{"formula": "Sn2Sb2Se5(010) surface", "sg": "Cm, monoclinic", "case": "slab thickness = 5.9 Å", "xc": "WC", "surface energy [J/m2]": 0.18}
{"formula": "NiAl", "sg": "R-3m", "case": "(11-20) surface, 6.8 Å film", "xc": "DFT-PBE", "surface energy [J/m2]": 1.71}
{"formula": "rock-salt SrS", "sg": "Fm-3m", "case": "(001) surface, 8.9 Å film", "xc": "PET-OMAD-S (machine-learned potential)", "surface energy [J/m2]": 0.43}
{"formula": "BaPb3(0001) surface", "sg": "R-3m, rhombohedral", "case": "slab thickness = 22.9 Å", "xc": "DFT-PBE", "remark": "doubtful: it includes the strain energy of another functional's geometry", "surface energy [J/m2]": 0.37}